First-principles data

formula & space group & theory & offset of the lowest direct gap above the band gap computed with DD-r²SCANH [eV] \\
\hline
Ca2HfTiO6 & R3 & DD-r²SCANH with spin-orbit coupling & 0.05 \\